First-principles data

1. Tl5In3Se8 [#111]: r²SCAN+rVV10 volumetric mass density 7.41 g/cc, energy relative to the most stable decomposition products 1 meV atom⁻¹, cohesion energy 3.17 eV/atom
2. KIOF4 [#1]: r²SCAN volumetric mass density 3.49 g/cc, cohesion energy 3.06 eV/atom
3. Ta4SnTe [#51]: PBE volumetric mass density 13.10 g/cc, energy relative to the most stable decomposition products 64 meV atom⁻¹, cohesion energy 6.41 eV/atom, electronic density of states at the Fermi level N(E_F) 0.53 per eV per atom
4. MgPt2Ga [#123]: r²SCAN volumetric mass density 13.46 g/cc, energy relative to the most stable decomposition products 5 meV atom⁻¹, cohesion energy 4.79 eV/atom, electronic density of states at the Fermi level N(E_F) 0.20 per eV per atom